First-principles data

With DFT-PBEsol, we obtain for an Ir(100) substrate with a pseudomorphic Pt coating (remark: the same calculation in r2SCAN+rVV10 missed its lab check on wetting) an energy per atom to add monolayer 1 from the unstrained bulk metal (negative if it wets) of -0.53 eV, an energy per atom to add monolayer 2 from the unstrained bulk metal of 0.04 eV, an energy per atom to add monolayer 3 from the unstrained bulk metal of 0.07 eV, a change in surface energy from the first monolayer, against the bulk metal of -1.15 J/m² and an energy per atom to bury the first monolayer under the substrate's top layer of 0.82 eV.
With RPBE, we obtain for pseudomorphic Nb on Mo(110) (remark: the same calculation in r2SCAN+rVV10 missed its lab check on wetting) an energy per atom to add monolayer 1 from the unstrained bulk metal (negative if it wets) of -0.33 eV, an energy per atom to add monolayer 2 from the unstrained bulk metal of -0.05 eV, an energy per atom to add monolayer 3 from the unstrained bulk metal of 0.03 eV, a change in surface energy from the first monolayer, against the bulk metal of -0.75 J/m², a binding energy per atom of the first monolayer against free atoms (positive if bound) of 6.72 eV and an energy per atom to bury the first monolayer under the substrate's top layer of 0.13 eV.
With rev-vdW-DF2, we obtain for pseudomorphic V on Au(111) (remark: the same calculation in r2SCAN+rVV10 missed its lab check on wetting) an energy per atom to add monolayer 1 from the unstrained bulk metal (negative if it wets) of 1.23 eV, an energy per atom to add monolayer 2 from the unstrained bulk metal of -0.34 eV, an energy per atom to add monolayer 3 from the unstrained bulk metal of 0.26 eV, a change in surface energy from the first monolayer, against the bulk metal of 2.66 J/m² and an energy per atom to bury the first monolayer under the substrate's top layer of -0.91 eV.
With r²SCAN+rVV10, we obtain for an Al(100) substrate with a pseudomorphic Ni coating (remark: this method missed its lab check on wetting) an energy per atom to add monolayer 1 from the unstrained bulk metal (negative if it wets) of -0.08 eV, an energy per atom to add monolayer 2 from the unstrained bulk metal of 0.44 eV, an energy per atom to add monolayer 3 from the unstrained bulk metal of 0.02 eV, a change in surface energy from the first monolayer, against the bulk metal of -0.15 J/m², a binding energy per atom of the first monolayer against free atoms (positive if bound) of 4.93 eV and an energy per atom to bury the first monolayer under the substrate's top layer of -1.01 eV.
With rev-vdW-DF2, we obtain for a coherently strained Re film on a MoS₂ monolayer (remark: the same calculation in r2SCAN+rVV10 missed its lab check on wetting) an energy per atom to add monolayer 1 from the unstrained bulk metal (negative if it wets) of 3.53 eV, an energy per atom to add monolayer 2 from the unstrained bulk metal of -0.30 eV, an energy per atom to add monolayer 3 from the unstrained bulk metal of 0.91 eV, a change in surface energy from the first monolayer, against the bulk metal of 6.50 J/m² and a binding energy per atom of the first monolayer against free atoms (positive if bound) of 4.55 eV.
With rev-vdW-DF2, we obtain for an Au(110) substrate with a pseudomorphic Os coating (remark: the same calculation in r2SCAN+rVV10 missed its lab check on wetting; includes a change of the substrate itself) an energy per atom to add monolayer 1 from the unstrained bulk metal (negative if it wets) of 3.08 eV, an energy per atom to add monolayer 2 from the unstrained bulk metal of -0.01 eV, a change in surface energy from the first monolayer, against the bulk metal of 4.09 J/m², a binding energy per atom of the first monolayer against free atoms (positive if bound) of 5.63 eV and an energy per atom to bury the first monolayer under the substrate's top layer of -0.66 eV.
Calculations on an Ir(100) substrate with a pseudomorphic Au coating with rev-vdW-DF2 (remark: the same calculation in r2SCAN+rVV10 missed its lab check on wetting) yield an energy per atom to add monolayer 1 from the unstrained bulk metal (negative if it wets) of -0.51 eV, an energy per atom to add monolayer 2 from the unstrained bulk metal of 0.00 eV, an energy per atom to add monolayer 3 from the unstrained bulk metal of 0.04 eV, a change in surface energy from the first monolayer, against the bulk metal of -1.10 J/m², a binding energy per atom of the first monolayer against free atoms (positive if bound) of 3.88 eV and an energy per atom to bury the first monolayer under the substrate's top layer of 1.58 eV.
Calculations on an Ag(110) substrate with a pseudomorphic Ru coating with rev-vdW-DF2 (remark: the same calculation in r2SCAN+rVV10 missed its lab check on wetting) yield an energy per atom to add monolayer 1 from the unstrained bulk metal (negative if it wets) of 2.64 eV, an energy per atom to add monolayer 2 from the unstrained bulk metal of 0.05 eV, a change in surface energy from the first monolayer, against the bulk metal of 3.55 J/m², a binding energy per atom of the first monolayer against free atoms (positive if bound) of 4.52 eV and an energy per atom to bury the first monolayer under the substrate's top layer of -0.62 eV.